Computed values

Q: What does PET-OMAD-S (machine-learned potential) give for LuZr3N4 (space group Pm-3m)?
A: The E_form is -1.90 eV/atom.

Task: estimate the rVV10 result for Pt2 S1 Se4 Ta1 Te1 (space group Cm).
Answer: cell volume per atom 23.1 Å³ per atom

Task: estimate the DFT (r2SCAN) result for 2-MnP4 (under biaxial strain of -1% in the (010) plane) (remark: without LO-TO splitting).
Answer: top zone-centre optical mode 555 cm⁻¹

Task: estimate the N12 result for RbCaIrH6 (space group F-43m).
Answer: E_form -0.30 eV/atom

Q: What does DFT (r2SCAN) give for Hg1 Mg2 Te4 Zn1 (space group Pmm2) (under biaxial strain of -0.8% in the (100) plane)?
A: The cell volume per atom is 32.5 Å³ per atom.

Q: What does DFT-PBEsol give for Ag1 Na1 Se1 (space group F-43m)?
A: The G_Hill is 17.51 GPa, the aggregate Young's modulus Y (VRH) is 46.41 GPa, the single-crystal elastic constant C11 is 66.38 GPa, the single-crystal elastic constant C12 is 33.06 GPa, the single-crystal elastic constant C44 is 18.11 GPa and the Poisson's ratio (Voigt–Reuss–Hill average) is 0.325.

Q: What does PET-OMat-S (machine-learned potential) give for Ag1 Mo3 (space group P2/m) (remark: without LO-TO splitting)?
A: The top zone-centre optical mode is 229 cm⁻¹.

Q: What does DFT (LDA) give for Ge2Si (space group P3m1) (-2.25% biaxial strain in the (0001) plane)?
A: The cell volume per atom is 20.6 Å³ per atom.

Q: What does DFT (r2SCAN) give for ε-Ti2N (space group P42/mnm) (under biaxial strain of -3% in the (110) plane)?
A: The lowest Γ-point phonon frequency excluding acoustic modes (imaginary reported as negative) is 41.72 cm⁻¹.

Q: What does WC give for Au1 Cu1 Dy2 (space group Fm-3m)?
A: The electronic DOS in a window of about ±0.2 eV centered on the Fermi energy is 8.235 states/eV per atom, the Fermi velocity averaged over the Fermi surface is 0.404 10⁵ m/s, the spin polarisation in the vicinity of the Fermi level is -93.57 % and the largest local magnetic moment (spin contribution) is 4.700 Bohr magnetons.

Q: What does DFT-PBEsol give for In1 Sc1 Ti1 (space group Cmcm)?
A: The magnetization M is 0.58 μ_B/atom.

Task: estimate the DFT (r2SCAN) result for Ag1 Al1 La1 Sr1 (space group F-43m).
Answer: electronic DOS in a window of about ±0.2 eV centered on the Fermi energy 0.708 states/eV per atom, Fermi velocity averaged over the Fermi surface 4.149 10⁵ m/s and directionally averaged bare plasma frequency 3.932 eV

Q: What does r2SCAN+D3(BJ) give for Ge2 Pd1 S4 Se1 Te1 (space group P1)?
A: The cell volume per atom is 21.4 Å³ per atom.

Task: estimate the hybrid DFT (HSE06) result for Ag2 Co1 Sn1 (space group P63/mmc) (constrained to the Mg2CoSn lattice) (remark: doubtful: the run may have ended in a false, metastable or unconverged electronic or spin state).
Answer: electronic DOS in a window of about ±0.2 eV centered on the Fermi energy 0.273 states/eV per atom, spin polarisation in the vicinity of the Fermi level -12.34 % and largest local magnetic moment (spin contribution) 1.869 Bohr magnetons

Task: estimate the DFT (r2SCAN) result for Mg5 S1 Se4 (space group Immm) (at p = 4 GPa).
Answer: maximum first-shell S–neighbour separation r_max 2.660 Å and volumetric change -5.050 %

Q: What does optPBE-vdW give for C1 Mg5 (space group R-3m)?
A: The E_form is 0.21 eV/atom.

Task: estimate the PET-OMat-S (machine-learned potential) result for Ge1 Mo1 Si3 V1 (space group Cm).
Answer: isotropic aggregate VS 4.727 km s⁻¹ and Debye temperature ΘD from the average sound velocity 648.4 K

Q: What does hybrid DFT (HSE06) give for ZnIn3PTe2Se2 (space group P1)?
A: The calculated band gap is 1.57 eV.

Task: estimate the MACE-MPA-0+D3(BJ) (machine-learned potential) result for O2 Se1 (space group P42/mbc) (-3% (001) biaxial strain, out-of-plane dimension fixed).
Answer: strain energy per atom 6.688 meV atom⁻¹ and half-trace of the in-plane stress tensor (compression negative) -2.703 GPa

Q: What does CHGNet 0.3.0 (machine-learned potential) give for Heusler Co2MnSb (at p = 3 GPa)?
A: The lowest Γ-point phonon frequency excluding acoustic modes (imaginary reported as negative) is 79.38 cm⁻¹.

Q: What does DFT-PBEsol give for Ga1 P1 Te2 (space group R-3m)?
A: The calculated band gap is 0.00 eV.

Task: estimate the DFT-PBEsol result for Cd1 Cl6 In1 Tl1 (space group P312) (remark: without LO-TO splitting).
Answer: top zone-centre optical mode 260 cm⁻¹

Q: What does r2SCAN+D3(BJ) give for Zr3PtS4Se2Te2 (space group P1) (remark: doubtful)?
A: The static relative permittivity is 41.5.

Q: What does DFT-PBEsol give for Ga4 Hf1 Sc3 Ta4 (space group I4mm) (remark: doubtful)?
A: The enthalpy of mixing ΔH_mix from the P4/nmm end members ScTaGa and HfTaGa is 12.53 meV atom⁻¹.